DFT results

PBEsol predicts that the (010) surface of PtSiY2 (Amm2) (film 7.9 angstroms in thickness) has a surface energy of 1.44 J/m².
r2SCAN+D3(BJ) gives TiSn2S2SeTe3 (P1) a mean distance from Sn to its 6 nearest neighbours of 2.807 Å.
HSE06 gives a slab cut parallel to the (100) plane of NbZr2 (~8 Å thick) a computed band gap of 0.00 eV.
r2SCAN gives Rh substituting for Zn in ilmenite-type ZnGeO3 (R-3) (1 in 8) a net spin moment of the cell of 1 μB and a largest spin moment on one atom of 0.778 μB.
PBEsol predicts that MoCo3 (Pmmn) has a net magnetic moment of 0.30 μB per atom.
r2SCAN+rVV10 predicts that the neutral F interstitial (F_i) in Cl17PW6 (Imm2) (24-atom simulation cell) has a net spin moment of the cell of 1 μB.
BEEF-vdW gives the neutral B interstitial (B_i) in AgBaZn2 (R-3m) (32-atom simulation cell) a density of states within about 0.4 eV of the Fermi level of 0.606 states/eV per atom.
PBEsol gives a slab cut parallel to the (001) plane of PSeTi (thickness t ≈ 12 Å (ordered-cell indices), Te substitution at the outermost Se sites) a density of states within about 0.2 eV of the Fermi level of 0.357 states/eV per atom.
PET-OMAD-S (machine-learned potential) gives AgAu3Zn8Zr4 (Imm2) a shear modulus (Hill average) of 44.54 GPa, a Young's modulus (Hill average) of 118.7 GPa, a highest zone-centre vibration of the computed cell of 215.2 cm⁻¹, an energy of mixing from ZrAuZn2 and ZrAgZn2 in the Cmcm structure of 0.451 meV/atom, a Poisson's ratio (Hill average) of 0.332 and a longitudinal speed of sound in a polycrystal of 4.213 km/s.
r2SCAN+D3(BJ) gives Au substituting for Li (4-fold site) in Li2O (Pnma) (1 in 32) a substitution energy of 4.72 eV.
r2SCAN gives In3Al3PSb5 (P3m1) a lattice constant a of 4.412 Å and a lattice constant c of 21.86 Å.
r2SCAN predicts that AgBF5 (P4/n) has a density of states within about 0.4 eV of the Fermi level of 0.104 states/eV per atom.
HSE06 predicts that the (11-20) surface of sodium diselenide (NaSe) (P63/mmc) (film 11.6 angstroms in thickness) has a surface energy of 0.34 J/m².
PBEsol gives ordered Cd0.5Zn0.5Te (I-42d) a formation energy of -0.39 eV per atom.
r2SCAN+D3(BJ) gives a Sb-on-Bi substitution (Sb_Bi) (site 3 of 3) in Bi3InTe6 (Cm) (substituted fraction x = 1/9) (remark: doubtful: it includes the strain energy of another functional's geometry) a substitution energy of 0.34 eV.
HISS gives Co substituting for Ag in rock-salt AgCl (Fm-3m) (1 in 16) (remark: doubtful) a computed widest gap near the Fermi level of 1.523 eV. When undoped AgCl (Fm-3m) is measured, the band gap is 3.25 eV.
r2SCAN gives C2Mo2NbW (P21) a lattice constant a of 5.244 Å, a lattice constant b of 4.784 Å, a lattice constant c of 6.106 Å, a density of 10.68 g/cm³, a mean distance to the nearest neighbour of 2.105 Å and a β of the conventional cell of 90.15 °.
r2SCAN+SOC gives the (110) surface of MoTa2 (I4/mmm) (film 9.1 angstroms in thickness) (remark: doubtful: it includes the strain energy of another functional's geometry) a surface energy of 2.72 J/m².
r2SCAN+SOC predicts that a Na-on-Nb substitution (Na_Nb) (site 1 of 3) in BaNb7O9 (P4/mmm) (substituted fraction x = 1/14) (remark: doubtful: it includes the strain energy of another functional's geometry) has a substitution energy of 0.95 eV.
rev-vdW-DF2 predicts that the (100) surface of In2PAs (Pmn21) (10.6 Å film) has an ionization potential of 5.10 eV.
HSE06 predicts that a neutral vacant La site (Va_La) in AuLaSi (P63mc) (24-atom supercell, elemental reference states) (remark: doubtful: it includes the strain energy of another functional's geometry) has a formation energy of 4.70 eV.
WC gives a Si-on-O substitution (Si_O) (site 3 of 4) in yttrium indium oxide (YInO3) (P63cm) (substituted fraction x = 1/18) (remark: doubtful: it includes the strain energy of another functional's geometry) a substitution energy of 8.13 eV.
r2SCAN predicts that a neutral vacant Sn site (Va_Sn) (site 1 of 3) in Ca2Ir3RhSn4 (P-4m2) (30-atom simulation cell) has a density of states within about 0.4 eV of the Fermi level of 0.459 states/eV per atom.
PBEsol gives neutral In on the Cu site (In_Cu) in CaCuIn4 (P21/m) (24-atom simulation cell) a density of states within about 0.4 eV of the Fermi level of 0.336 states/eV per atom.
HSE06 gives a neutral Na vacancy (site 1 of 2) in Na2PbCdCl6 (R3) (30-atom cell, from the pure elements) (remark: doubtful: it includes the strain energy of another functional's geometry) a formation energy of 4.73 eV.
HSE06 gives S substituting for Ge in zinc-blende SiGe (F-43m) (1 in 27) a computed widest gap near the Fermi level of 0.276 eV. In experiments on Si0.5Ge0.5 (alloy, amorphous), the optical gap is 1.45 eV (film, hydrogenated a-Si,Ge:H, about 50 at.% Ge, glow discharge, Tauc plot).
LDA predicts that CrIrTiZn (F-43m) has a density of states within about 0.2 eV of the Fermi level of 0.356 states/eV per atom, a mean Fermi velocity of 2.268 10⁵ m/s, a spin polarisation near the Fermi level of -67.98 % and a largest spin moment on one atom of 2.718 μB.
SG4 gives the (010) surface of CuSi4Ti4 (C2/m) (film 7.2 angstroms in thickness) (remark: doubtful: it includes the strain energy of another functional's geometry) a surface energy of 2.67 J/m².
PBEsol predicts that the (11-20) surface of CSi3 (P-6m2) (film 8.5 angstroms in thickness) (remark: doubtful: the gap is so narrow that the bands may be crossed or inverted) has a computed smallest direct gap of 0.272 eV.
r2SCAN predicts that a neutral O vacancy in LaPtAlO6 (P312) (27-atom cell, from the pure elements) has a formation energy of 1.15 eV.
r2SCAN predicts that the (001) surface of Br4CsCu2Li (I222) (film 13.5 angstroms in thickness) has a surface energy of 0.10 J/m².
HSE06 predicts that the (100) surface of O6ScTaTi (P42nm) (film 7.1 angstroms in thickness) has an electron affinity of 4.52 eV.